compound, space group, case, method, remark, energy relative to the Pm order with 46% unlike pairs [meV/atom]
triclinic ordered AlAs0.25P0.25Sb0.5, P1, -, DFT-LDA, doubtful: it includes the strain energy of another functional's geometry, 5.014
Cd8Se3Te5, Pm, Pm order with 50% unlike pairs, DFT-LDA, -, -4.619
monoclinic ZnCd2CaO4, Pm, "Pm chemical order, 62% hetero-pairs", MACE-MPA-0 (machine-learned potential), -, 3.439
In8P3As5, Pm, Pm order with 33% unlike pairs, HSE06 hybrid DFT, doubtful: it includes the strain energy of another functional's geometry, -0.075
Mg2CdZnTe4, Pm, Pm order with 62% unlike pairs, DFT (PBEsol), doubtful: it includes the strain energy of another functional's geometry, 1.831
monoclinic ordered Mg0.5Cd0.5CuO2, Pm, "Pm chemical order, 62% hetero-pairs", PBE+D3, doubtful: it includes the strain energy of another functional's geometry, -0.109
orthorhombic ordered CdS0.5Te0.25Se0.25, Amm2, -, DFT-LDA, doubtful: it includes the strain energy of another functional's geometry, 15.40